Simulation summary

Q: What does PBE give for a neutral Rb(Cs) center (site 2 of 2) in ordered Cs₀.₇₅Rb₀.₂₅Cl (Cmmm) (calculated in a cell of 32 atoms)?
A: The average outward movement of the atoms coordinating the defect site is -0.052 angstrom and the greatest distance moved by any host atom is 0.054 angstrom.

Q: What does r²SCAN give for a neutral Vac(O) center (site 7 of 8) in ZrTi₂GeO₈ (Pm) (calculated in a cell of 24 atoms)?
A: The average outward movement of the atoms coordinating the defect site is -0.111 angstrom and the greatest distance moved by any host atom is 0.320 angstrom.

Q: What does PBE give for a neutral C(In) center in niobium indium carbide MAX phase (P6₃/mmc) (calculated in a cell of 32 atoms)?
A: The average outward movement of the atoms coordinating the defect site is -0.025 angstrom and the greatest distance moved by any host atom is 0.103 angstrom.

Task: estimate the PBE result for a neutral Vac(In) center (site 2 of 2) in In₂Ga₃AlP₆ (P1) (calculated in a cell of 24 atoms).
Answer: average outward movement of the atoms coordinating the defect site -0.082 angstrom and greatest distance moved by any host atom 0.157 angstrom

Q: What does PBE give for a neutral Cd(Zn) center in ordered Cd₀.₅Zn₀.₅S (P6₃mc) (calculated in a cell of 32 atoms)?
A: The average outward movement of the atoms coordinating the defect site is 0.137 angstrom and the greatest distance moved by any host atom is 0.169 angstrom.

Task: estimate the PBEsol result for a neutral Ge vacancy (site 4 of 5) in Ge7Si (C2/m) (32-atom cell).
Answer: average outward movement of the atoms coordinating the defect site -0.379 angstrom and greatest distance moved by any host atom 0.452 angstrom

Task: estimate the PBEsol result for a neutral In vacancy (next to 4 P) in In3Al2P4Sb (P1) (30-atom cell).
Answer: average outward movement of the atoms coordinating the defect site -0.248 angstrom and greatest distance moved by any host atom 0.318 angstrom

Q: What does PBE give for a neutral Ti-on-W antisite in TiWAl6 (P4/mmm) (32-atom cell)?
A: The average outward movement of the atoms coordinating the defect site is -0.007 angstrom and the greatest distance moved by any host atom is 0.014 angstrom.

Task: estimate the PBEsol result for a neutral Vac(Zn) center in zinc silicon nitride (R3m) (calculated in a cell of 28 atoms).
Answer: average outward movement of the atoms coordinating the defect site -0.034 angstrom and greatest distance moved by any host atom 0.096 angstrom

Q: What does LDA give for a neutral Vac(Mn) center in manganese(II) sulfide (Fm3̄m) (calculated in a cell of 32 atoms)?
A: The average outward movement of the atoms coordinating the defect site is 0.056 angstrom and the greatest distance moved by any host atom is 0.056 angstrom.

Q: What does PBEsol give for a neutral C(N) center in HfMoCN (P3m1) (calculated in a cell of 36 atoms)?
A: The average outward movement of the atoms coordinating the defect site is 0.001 angstrom and the greatest distance moved by any host atom is 0.009 angstrom.

Task: estimate the PBE result for a neutral Vac(Ti) center in TiTaNbC₃ (P2/m) (calculated in a cell of 24 atoms).
Answer: average outward movement of the atoms coordinating the defect site 0.063 angstrom and greatest distance moved by any host atom 0.076 angstrom